| Crystal | Case | Functional | Remark | Initial-state O 1s binding-energy shift (relative to its element's mean in the defect-free film) [eV] | Initial-state O 1s binding-energy shift (relative to the same atom without the defect) [eV] |
|---|---|---|---|---|---|
| amorphous InGaZnO4 | O atom (bonded to 3 Ga and 1 Zn; 2.65 Å from the defect) at an O vacancy holding one H (charge +1; as H on metal; the missing O was bonded to 1 In, 2 Ga and 1 Zn; nearest metals Ga at 1.9 Å, Zn at 2.1 Å, In at 2.3 Å, Ga at 2.5 Å and Ga at 2.9 Å) | DFT (r2SCAN) | not checked against measurements; a learned potential made the glass; without the cell's charged background, about 0.2 eV higher per unit of positive charge; with the core hole its sign may differ | 0.27 | 0.10 |